First-principles data

AM05 predicts that CdHg3Se3S (R3m) (remark: doubtful: it includes the strain energy of another functional's geometry) has a ΔH_mix relative to CdHg3Se4 (P-43m) and CdHg3S4 (P-43m) of 3.910 meV per atom.

PBEsol+SOC predicts that Ba2NiN2 (I4/mmm) has a largest local magnetic moment (spin contribution) of 0.912 Bohr magnetons and a maximum absolute local orbital moment of 0.017 Bohr magnetons.

rMGGAC gives Ta3WSe8 (Cm) a calculated energy gap of 0.0 eV.

r2SCAN+SOC predicts that titanium-site aluminum (Al_Ti) in TiS (P-6m2) (1 in 18) has a substitutional energy of 2.9 eV.

PBE0 predicts that a neutral vacant arsenic site (Va_As) in BaGeAs2O8 (C2/m) (36-atom cell) has a calculated widest gap in the density of states around EF of 3.816 eV, a calculated E_gap (HOMO-LUMO) of 3.816 eV, a total spin moment per cell of 1 Bohr magnetons and a largest local magnetic moment (spin contribution) of 0.746 Bohr magnetons.

DFT (PBEsol) gives vanadium-site molybdenum (Mo_V) in ZrVRh6 (P4/mmm) (1 in 4) a mean density of states in a window of roughly ±0.4 eV centred on EF of 0.726 states/eV per atom.

DFT (PBEsol) predicts that a neutral aluminum-on-arsenic antisite (Al_As) (site 2 of 3) in Al7P2As5 (I-4m2) (70-atom cell) has a total spin moment per cell of 2 Bohr magnetons and a largest local magnetic moment (spin contribution) of 0.335 Bohr magnetons.

r2SCAN+D3(BJ) predicts that the (100) facet of RbLiWO4 (I-4) (11.5 Å film) has a valence band maximum below the vacuum level of 7.2 eV.

HSE06 hybrid DFT gives a (100) film of Ti2Pd2Ag (about 15 Å thick (on the ordered crystal's own axes)) (remark: doubtful: the cells may be in different spin or electronic states, so their differences needn't come from the stated change) a mean density of states in a window of roughly ±0.2 eV centred on EF of 0.646 states/eV per atom.

r2SCAN meta-GGA predicts that a neutral Ru vacancy in RuPd7 (Fm-3m) (32-atom cell) has a mean density of states in a window of roughly ±0.4 eV centred on EF of 1.567 states/eV per atom.

r2SCANh gives indium-site phosphorus (P_In) in TlSe-type InGaTe2 (1 in 8) a total spin moment per cell of 2 Bohr magnetons and a largest local magnetic moment (spin contribution) of 0.741 Bohr magnetons.

DFT-LDA gives Ta5Sb4 (I4/m) a mean density of states in a window of roughly ±0.4 eV centred on EF of 0.411 states/eV per atom.

PET-OMat-S (machine-learned potential) gives Mg substituting for Pt (next to 2 Cu and 10 Pt) in Pt7Cu (Fm-3m) (1 in 28) a substitutional energy of -1.9 eV.

r2SCAN+rVV10 gives the (110) facet of Cs2RbFeF6 (Fm-3m) (13.0 Å film) an E_surf of 0.4 J/m^2.

r2SCAN+rVV10 gives the (001) facet of CrAl8 (I4/mmm) (5.9 Å film) a vacuum work function of 4.5 eV.

DFT (PBEsol) gives As5P3 (P1) (remark: doubtful: it includes the strain energy of another functional's geometry) a formation energy from the elements of 0.1 eV atom⁻¹.

DFT (PBEsol) gives the (010) surface of In2PSb (Cm) (8.8 Å film) an E_surf of 0.5 J/m^2.

r2SCAN meta-GGA gives the (110) facet of Zn2SeTe (I-42d) (6.2 Å film) a valence band maximum below the vacuum level of 5.7 eV.

r2SCAN+rVV10 gives a 2D slab of GeI2 (P-3m1) (2 layers) a calculated energy gap of 2.3 eV.

HISS gives a neutral H interstitial in RuIrO4 (I41md) (24-atom cell) a mean density of states in a window of roughly ±0.4 eV centred on EF of 0.266 states/eV per atom.

vdW-DF2 predicts that Mg4SnTe4Se (Cm) has a calculated energy gap of 1.4 eV.

r2SCAN meta-GGA gives Ni2AuZn (I4/mmm) a calculated energy gap of 0.0 eV.

HSE06 hybrid DFT predicts that the (10-10) facet of HfZr2Ru3 (P-3m1) (3.9 Å film) has a calculated energy gap of 0.0 eV.

r2SCAN meta-GGA gives La6TiNbBi10 (P-31m) a crystallographic density Dx of 9.412 g/cc, a mean NN distance of 3.132 angstrom, a lattice constant a of 9.835 angstrom, a lattice constant c of 6.453 angstrom, an average distance between Ti and its 8 nearest neighbours of 3.025 angstrom and an average distance between Nb and its 8 nearest neighbours of 3.033 angstrom.

SevenNet-l3i5 (machine-learned potential) gives U4SbPN4 (Cmmm) a polycrystalline shear wave velocity of 1.743 km/s and a θD from the mean sound velocity of 224.9 K.

HLE16 predicts that the (100) facet of BaCoTe2O8 (C2/m) (12.7 Å film) has a magnetic moment per atom of 0.3 μ_B/atom.

DFT (PBEsol) predicts that MnRu3Ga2 (P2/m) has an average volume per atom of 13 Å³/atom.

DFT (PBEsol) predicts that PdAu3In2 (C2/m) has a mean density of states in a window of roughly ±0.4 eV centred on EF of 0.310 states/eV per atom, a G_VRH of 19.38 GPa, a Young's modulus E in the Hill approximation of 54.88 GPa, a ν_VRH of 0.416, a polycrystalline P-wave velocity of 3.091 km/s and a polycrystalline shear wave velocity of 1.171 km/s.

HSE06 hybrid DFT gives a sheet of SiP a valence band maximum below the vacuum level of 6.3 eV.

rev-vdW-DF2 gives HfZrTiSe6 (Cm) an average volume per atom of 24 Å³/atom.

HSE12 gives the (11-20) surface of Au3In4Bi3 (P3m1) (4.4 Å film) a valence band maximum below the vacuum level of 4.3 eV.

MVS gives the (001) facet of BaYBi (I4/mmm) (9.1 Å film) a mean density of states in a window of roughly ±0.2 eV centred on EF of 1.522 states/eV per atom.